| formula | symmetry | case | functional | orientationally averaged effective hole mass (harmonic average) [mₑ] | E<sub>strain</sub> [meV per atom] | mean in-plane stress σ<sub>∥</sub> (positive = tensile) [GPa] |
|---|---|---|---|---|---|---|
| As<sub>3</sub>Cd<sub>2</sub>I | No. 15 | (001) in-plane biaxial strain of +1.5% | PBEsol | 0.475 | 3.332 | 1.326 |